Computed values

FeCrSi2 in P21 / PBE / density of electronic states g(E) within roughly 0.2 eV on either side of the Fermi level: 0.815 states/eV per atom / electron spin polarization in an energy window around E_F: -8.96 % / largest atomic spin magnetic moment: 0.587 μB
Li2HfF6 in P-31m / r2SCAN (remark: doubtful: it includes the strain energy of another functional's geometry) / ΔE_f: -3.69 eV/atom
ordered YTa0.5Nb0.5O4 in C222 / PBE / average distance d_avg from Ta to the 6 nearest atoms: 2.013 Å
CaB6 in Pm-3m, (110) facet, 8.8 Å film / r2SCAN / electron work function: 5.15 eV; vs experiment: CaB6 (Pm-3m): work function = 2.9 eV (thermionic emission)
InN in F-43m, (110) facet, 10.7 Å film / PBEsol / conduction band minimum below the vacuum level: 4.87 eV; vs experiment: InN (P63mc): electron affinity = 5.8 eV (approximate)
MgCdTeS in Cm / PBE / E_mix (ref. MgCdS2 and MgCdTe2, both P3m1): 30.75 meV/atom
Sc3CoC4 in Immm, (100) facet, 8.5 Å film / LDA (remark: doubtful: it includes the strain energy of another functional's geometry) / specific surface energy: 2.58 J m⁻²
ordered W0.25Mo0.75SeS0.5Te0.5 in Pm / PBE+D3(BJ) / ΔE_f: -0.60 eV/atom
GeSiO4 in Cmmm, (010) surface, 12.3 Å film / HSE06@PBE / ionisation energy: 9.14 eV
LiSrIn3P4 in P-43m, Cd_In center, 16.7% Cd / PBE0 / calculated energy separation between the highest filled and lowest empty states: 0.000 eV / cell spin magnetic moment: 1 μB / largest atomic spin magnetic moment: 0.104 μB
LaAu2Sn in Fm-3m, (110) surface, 10.3 Å film / MACE-MPA-0 (machine-learned potential) / specific surface energy: 0.69 J m⁻²
Ca2SbCl in P3m1, (11-20) facet, 4.6 Å film / PBEsol / conduction band minimum below the vacuum level: 2.78 eV